Computed values

HSE06 hybrid DFT gives a vacancy on the zinc sublattice (V_Zn) in magnesium zinc sulfide MgZn3S4 (No. 215) (remark: further charges may be stable) a (+4/+3) CTL above the VBM of 0.01 eV, a (+4/+3) CTL below the CBM of 3.56 eV, a (+3/+2) CTL above the VBM of 0.25 eV, a (+3/+2) CTL below the CBM of 3.32 eV, a (+2/0) CTL above the VBM of 0.62 eV and a (+2/0) CTL below the CBM of 2.95 eV.

r2SCAN with HSE06 band edges gives Nd incorporated on the Ge sublattice in Ge₃N₄ (P31c, no. 159) (multiplicity 6, Wyckoff letter c, fractional position 0.08, 0.51, 0) (remark: 4f levels left out) an acceptor ionization energy (0/-1) of 1.04 eV and a (0/-1) CTL below the CBM of 2.75 eV.

r2SCAN meta-GGA gives a complex of a hydrogen interstitial defect and a vacancy on the lanthanum sublattice (H_i–V_La) in A-La2O3 (remark: the host may rearrange around v_La–H_i(0)) a (0/-2) CTL above the VBM of 0.65 eV.

HSE06 hybrid DFT predicts that N on O's site in RbDyO2 (R-3m) (remark: 4f levels left out) has an acceptor ionization energy (0/-1) of 2.42 eV and a (0/-1) CTL below the CBM of 2.66 eV.

r2SCAN with HSE06 band edges predicts that N vacancy in Li5La5Si4N12 (P-4b2) (site 8i at 0.03 0.33 0.81) has a (+3/+2) CTL above the VBM of 0.97 eV, a (+3/+2) CTL below the CBM of 2.57 eV, a (+2/+1) CTL above the VBM of 1.35 eV, a (+2/+1) CTL below the CBM of 2.19 eV, a (+1/0) CTL above the VBM of 3.02 eV and a donor ionization energy (+1/0) of 0.52 eV.

r2SCAN with HSE06 band edges predicts that zirconium at the scandium position (Zr_Sc) in yttrium scandium nitride YSc2N3 (No. 164) (remark: Its formation energy is below zero at every Fermi level, so either the crystal takes up this defect in bulk, or a competing phase that would limit it isn't listed) has a (+1/0) CTL above the VBM of 0.91 eV and a donor ionization energy (+1/0) of 0.00 eV.

r2SCAN+rVV10 with HSE06 band edges gives a hydrogen interstitial defect (H_i) in ThNI (No. 129) a (+1/-1) CTL above the VBM of 2.40 eV and a (+1/-1) CTL below the CBM of 1.32 eV.

r2SCAN meta-GGA gives a complex of yttrium at the zirconium position and yttrium at the zirconium position (Y_Zr–Y_Zr) in hafnium zirconium oxide HfZrO4 (No. 7) (atomically ordered alloy) a (0/-2) CTL above the VBM of 0.20 eV.